## Ti2Sn3O10 (space group Cmm2), Zn on Sn's site
r²SCAN, against HSE06's band edges results
donor level below the CBM: 2.98 eV
acceptor transition level relative to the valence band maximum: 0.62 eV
depth of the deepest CTL from the closest band edge: 0.62 eV

## M-fergusonite LuNbO4, Pb_Lu
r²SCAN, against HSE06's band edges results
donor level below the CBM: 2.92 eV
acceptor transition level relative to the valence band maximum: 2.31 eV
depth of the deepest CTL from the closest band edge: 2.31 eV
defect emission peak energy: 2.10 eV
defect capture barrier Eb (classical): 1.52 eV

## Ga4SnSb2Te (space group No. 121), Mg_i
a hydrogen-like model (on r²SCAN+rVV10's band mass) results
remark: a hydrogen-like estimate
donor level below the CBM: 0.00 eV
depth of the deepest CTL from the closest band edge: 0.01 eV

## ordered MgTe0.5Se0.5 (space group No. 160), As_Te
r²SCAN+rVV10, against HSE06's band edges results
donor level below the CBM: 2.44 eV
acceptor transition level relative to the valence band maximum: 0.90 eV
depth of the deepest CTL from the closest band edge: 0.90 eV
defect emission peak energy: 1.31 eV
defect capture barrier Eb (classical): 1.04 eV

## MgHfN2 (space group No. 141), Fe_Hf
r²SCAN, against HSE06's band edges results
donor level below the CBM: 1.27 eV
acceptor transition level relative to the valence band maximum: 0.86 eV
depth of the deepest CTL from the closest band edge: 0.86 eV

## kesterite Cu2ZnGeTe4, Br_i
r²SCAN, against HSE06's band edges results
donor level below the CBM: 0.20 eV
depth of the deepest CTL from the closest band edge: 0.20 eV

## In2AlSb3 (space group No. 119), As_i
r²SCAN+rVV10, against HSE06's band edges results
donor level below the CBM: 0.59 eV
acceptor transition level relative to the valence band maximum: 0.41 eV
depth of the deepest CTL from the closest band edge: 0.41 eV

## M'-LuTaO4, Mg_Lu
r²SCAN, against HSE06's band edges results
donor level below the CBM: 4.82 eV
acceptor transition level relative to the valence band maximum: 0.94 eV
depth of the deepest CTL from the closest band edge: 0.94 eV

## open-framework Si (Si24), Ta_Si
r²SCAN, against HSE06's band edges results
donor level below the CBM: 0.42 eV
acceptor transition level relative to the valence band maximum: 0.61 eV
depth of the deepest CTL from the closest band edge: 0.42 eV

## YSc2N3 (space group No. 164), S_i
r²SCAN, against HSE06's band edges results
donor level below the CBM: 0.51 eV
depth of the deepest CTL from the closest band edge: 0.40 eV

## MgB9N (space group No. 166), Si_N
r²SCAN, against HSE06's band edges results
donor level below the CBM: 1.33 eV
acceptor transition level relative to the valence band maximum: 2.08 eV
depth of the deepest CTL from the closest band edge: 1.04 eV
defect emission peak energy: 1.55 eV
defect capture barrier Eb (classical): 1.15 eV

## BaTiO3 (space group No. 38), H_i
r²SCAN, against HSE06's band edges results
donor level below the CBM: 0.25 eV
depth of the deepest CTL from the closest band edge: 0.25 eV
formation energy of interstitial H⁺ with the Fermi level at the valence band maximum: -1.39 eV